First-principles data

According to r²SCAN, YZr3N4 (space group Cmmm) (spin-orbit: if heavy) has an Allen–Dynes logarithmic average frequency of 31.4 meV, a r2SCAN London penetration depth λL in the clean limit, including any SOC correction of 37 nm, a r2SCAN superconducting coherence length in the clean limit, including any spin-orbit correction of 100 nm, a superconducting gap variation across the Fermi surface (r2SCAN, SOC-corrected where applicable) of 54 % and a λ⟨ω²⟩ (r2SCAN, with any SOC correction) of 1037 meV².

According to r²SCAN, BaYZn2Ge2 (space group P-3m1) (spin-orbit: if heavy) has an Allen–Dynes logarithmic average frequency of 10.7 meV, a r2SCAN London penetration depth λL in the clean limit, including any SOC correction of 79 nm, a r2SCAN superconducting coherence length in the clean limit, including any spin-orbit correction of 156 nm, a superconducting gap variation across the Fermi surface (r2SCAN, SOC-corrected where applicable) of 53 % and a λ⟨ω²⟩ (r2SCAN, with any SOC correction) of 94 meV².

According to GGA-PBEsol, YCu2 (space group Imma) has an Allen–Dynes logarithmic average frequency of 11.4 meV, a London magnetic penetration depth of the defect-free crystal of 54 nm, an intrinsic coherence length ξ0 of 3863 nm and a λ × mean-squared phonon energy of 75 meV².

According to GGA-PBEsol, Sn4P3 (space group R-3m) has an Allen–Dynes logarithmic average frequency of 16.7 meV, a London magnetic penetration depth of the defect-free crystal of 46 nm, an intrinsic coherence length ξ0 of 3168 nm and a λ × mean-squared phonon energy of 176 meV².

According to r²SCAN, ScAg5 (space group C2/m) (spin-orbit: if heavy) has an Allen–Dynes logarithmic average frequency of 11.6 meV and a λ⟨ω²⟩ (r2SCAN, with any SOC correction) of 59 meV².

According to GGA-PBEsol, Y3Pd4 (space group R-3) has an Allen–Dynes logarithmic average frequency of 8.7 meV and a λ × mean-squared phonon energy of 33 meV².